Task: estimate the r2SCAN+rVV10 result for SiH2(NEt2)2 adsorbed on Si(100)-(2×1), with one NH2 and one H on each dimer, and every NH2 on the same side of the row (coverage 0.42 per nm², intact).
Answer: shortest nonbonded H···H distance between adsorbate and surface 2.00 Å